First-principles data

| formula | symmetry | theory | formation energy from the elements [eV atom⁻¹] |
|---|---|---|---|
| inverse perovskite Ti₃InC | - | DFT-r2SCAN | -0.65 |
| Cu16Cd8Sn7MoTe32 | I-42m | r2SCAN+rVV10 | -0.22 |